First-principles data

formula & symmetry & theory & remark & formation enthalpy [eV atom⁻¹] \\
\hline
tetragonal VNi$_2$Ga & P4/mmm & DFT-PBEsol & - & -0.29 \\
HfVSe4 & P2/m & DFT-r2SCAN & doubtful: it includes the strain energy of another functional's geometry & -1.15 \\
rhombohedral MgHgZn$_3$Te$_5$ & R3m & PET-MAD-S 1.6 (machine-learned potential) & - & -0.60 \\
tetragonal Ru$_6$ZnSi & P4/mmm & DFT-HSE06 & - & 0.01 \\
rhombohedral KAlC$_2$O$_6$ & R$\bar{3}$ & vdW-DF2 & - & -2.18 \\
triclinic Mg$_4$Zn$_3$HgAs$_4$ & P1 & DFT-HSE06 & - & -0.36 \\
Mo2SiC & Imm2 & OFR2 & - & 0.05 \\
tetragonal W$_4$Cu & I4/m & MS-PBEl & doubtful: it includes the strain energy of another functional's geometry & 0.31 \\
NbNiCo4 & F-43m & SOGGA & - & -0.09 \\
MgSiAsP & I212121 & SCAN+rVV10 & doubtful: it includes the strain energy of another functional's geometry & -0.45 \\
Al3GaS4Se2 & Cm & LAK & doubtful: it includes the strain energy of another functional's geometry & -1.09 \\
tetragonal Sc$_4$NbV$_3$Si$_4$ & I$\bar{4}$2m & DFT-PBEsol & - & -0.67 \\
orthorhombic In$_4$NP$_2$As & Amm2 & DFT-r2SCAN & - & -0.16 \\
Si2Ge3 & Imma & DFT-HSE06 & doubtful: it includes the strain energy of another functional's geometry & 0.02 \\
rhombohedral GeTl$_2$Se$_2$O$_8$ & R$\bar{3}$m & DFT-r2SCAN & - & -0.82 \\
rhombohedral ordered Cd$_{0.2}$Zn$_{0.8}$Se & R3m & DFT (LDA) & - & -0.64 \\
rhombohedral B$_2$Ga$_2$Al$_3$As$_7$ & R3m & PET-MAD-S 1.6 (machine-learned potential) & - & -0.25 \\
trigonal TaNb$_2$N$_3$ & P31m & vdW-DF2 & - & -0.83 \\
tetragonal Ag$_2$ZnSn & I$\bar{4}$m2 & DFT-r2SCAN & - & 0.10 \\
orthorhombic Pb$_2$Sb$_2$O$_7$ & Imma & DFT-r2SCAN & - & -1.50 \\
Ti6N & Cmmm & DFT-PBEsol & - & -0.60 \\
hexagonal Sc$_4$InN$_2$S & P$\bar{6}$m2 & DFT-r2SCAN & - & -1.75 \\
rhombohedral Hf$_2$Zr$_3$Rh & R$\bar{3}$m & DFT (LDA) & doubtful: it includes the strain energy of another functional's geometry & -0.19 \\
orthorhombic Ti$_2$GaP & Cmcm & rev-vdW-DF2 & doubtful: it includes the strain energy of another functional's geometry & -0.82 \\